Computed values

DFT (PBEsol) predicts that Pd1 Pt1 Si2(010) surface (P2_1/m) (d_slab = 7.1 Å) has an electronic DOS in a window of about ±0.2 eV centered on the Fermi energy of 0.360 states/eV per atom.

DFT (PBE) predicts that SnCdTe2 (R-3m) has an electronic DOS in a window of about ±0.2 eV centered on the Fermi energy of 0.273 states/eV per atom and an average band velocity magnitude at E_F of 6.822 10⁵ m/s.

DFT (PBE) gives a slab model of the (001) surface of Ni1 Zr1 (approximately 8 Å thick, with Si on the outermost Ni sites) an electronic DOS in a window of about ±0.2 eV centered on the Fermi energy of 1.074 states/eV per atom.

r2SCAN meta-GGA predicts that Hf1 N2 V1(11-20) surface (P-6m2) (d_slab = 4.4 Å) has an electronic DOS in a window of about ±0.2 eV centered on the Fermi energy of 0.797 states/eV per atom.

DFT (PBE) predicts that the (110) surface of TiRhCoAl (P4mm) (8.5 Å film) (remark: doubtful) has an electronic DOS in a window of about ±0.2 eV centered on the Fermi energy of 0.373 states/eV per atom.

DFT (PBEsol) predicts that hcp magnesium(10-10) surface (d_slab = 22.0 Å) has an electronic DOS in a window of about ±0.2 eV centered on the Fermi energy of 0.475 states/eV per atom.

DFT (PBE) gives Ge2 Ir1 Ni1 Ru2(001) surface (P-4m2) (d_slab = 12.5 Å) an electronic DOS in a window of about ±0.2 eV centered on the Fermi energy of 1.487 states/eV per atom.

r2SCAN meta-GGA predicts that Ge1 Ti1 W1 (P-62m) has an electronic DOS in a window of about ±0.2 eV centered on the Fermi energy of 0.776 states/eV per atom.